Computed values

[r2SCAN+rVV10] monoclinic Ba2CdSbP [P21/m, monoclinic]: electron effective mass = 0.62 mₑ
[r2SCAN meta-GGA] tetragonal Zn2AsCl [I-42d, tetragonal]: electron effective mass = 0.18 mₑ
[r2SCAN meta-GGA] 3c-Fe7Se8: electron effective mass = 2.10 mₑ
[r2SCAN meta-GGA] tetragonal YBi2O4At [P4/mmm, tetragonal]: electron effective mass = 0.18 mₑ
[r2SCAN+rVV10] monoclinic YPaSe4 [C2/m, monoclinic]: electron effective mass = 6.30 mₑ
[r2SCAN meta-GGA] K2CdZn2S4 [C2/m]: electron effective mass = 0.29 mₑ
[r2SCAN meta-GGA] Li2Pt(OH)6 [P21/c]: electron effective mass = 1.90 mₑ
[r2SCAN+U] rhombohedral CeOF: electron effective mass = 4.20 mₑ
[r2SCAN+rVV10] RbBaPS4 [Pnma]: electron effective mass = 0.72 mₑ
[r2SCAN+rVV10] Cs2KNp3S8 [R3m]: electron effective mass = 4.10 mₑ
[r2SCAN+rVV10] chalcopyrite InGaSb2: electron effective mass = 0.02 mₑ [measured: Ga0.5In0.5Sb (alloy, F-43m): electron mass = 0.039 m_e (polycrystal, 1e+18 carriers per cm³, 300 K, n-type)]
[r2SCAN+rVV10] RbK2InBr4 [P2/m]: electron effective mass = 0.65 mₑ
[r2SCAN meta-GGA] Rb2NaPbF6 [I4/m]: electron effective mass = 3.20 mₑ
[r2SCAN+rVV10] RbCaIBr2 [P4mm]: electron effective mass = 0.39 mₑ
[r2SCAN meta-GGA] monoclinic Tl3Cu2O4 [C2/c, monoclinic]: electron effective mass = 1.70 mₑ
[r2SCAN+rVV10] monoclinic Ca2ErPaSb4 [P2/m, monoclinic]: electron effective mass = 0.46 mₑ